Calculated properties

We ran PET-OMat-S (machine-learned potential) on cubic PbHfO3 in Pm-3m (at 4 GPa, started as Pmmm) and found that its enthalpy relative to the Pm-3m phase is 0.00 meV per atom.
When rhombohedral Al2CS in R3m, No. 160 (-3% isotropic strain within the (0001) plane) is calculated with GGA-PBEsol, the volume per atom is 15 Å3/atom.
When orthorhombic Ta2Mo3Co3 in Amm2, No. 38 (at a pressure of 3 GPa) is calculated with LDA, the calculated energy band gap is 0.0 eV.
We ran AM05 on trigonal LiCu3Sn2 in P-3m1, No. 164 and found that its density of states within about 0.4 eV of the Fermi energy is 0.352 states/eV per atom.
When trigonal Zr3Mo3C2N4 in P3m1, No. 156 is calculated with PET-MAD-S 1.6 (machine-learned potential) (remark: without LO-TO splitting), the highest phonon wavenumber at q = 0 (without LO–TO splitting) is 624 cm^-1.
We ran GGA-PBEsol on TiBiFe2O6 in R3 and found that its volume per atom is 11 Å3/atom.
When IrNi3Si4 in Pm (+1% biaxial strain in the (100) plane) is calculated with GGA-PBE, the longest Ir–neighbour distance in the first coordination sphere is 2.854 Å and the strain component in the direction normal to (100) is -0.984 %.
When trigonal cadmium tin diphosphide (CdSnP2) in P3m1, No. 156 ([11-20] axis strained uniaxially by +1%) is calculated with PET-MAD-S 1.6 (machine-learned potential), the volume per atom is 26 Å3/atom.
We ran WC on C16 Zr2Ni in I4/mcm (+0.8% biaxial strain in the (001) plane) and found that its density of states within about 0.2 eV of the Fermi energy is 1.129 states/eV per atom.
We ran GGA-PBE on tetragonal TaTiN in P4/nmm, No. 129 (-1% isotropic strain within the (100) plane) and found that its density of states within about 0.2 eV of the Fermi energy is 0.978 states/eV per atom.
When cubic TiTaMoAl in F-43m, No. 216 is calculated with EAM (force field), the compression modulus is 135 GPa.
When rhombohedral CuAlTi2O6 in R3, No. 146 ([1-100] axis strained uniaxially by -1%) is calculated with GGA-PBE, the lattice constant a is 5.022 Å, the lattice parameter c is 13.66 Å, the crystallographic density D_x is 4.679 g/cm³, the mean distance to the closest neighbouring atom is 1.905 Å, the shortest Al–neighbor distance in the first coordination shell is 1.904 Å and the longest Al–neighbour distance in the first coordination sphere is 2.000 Å.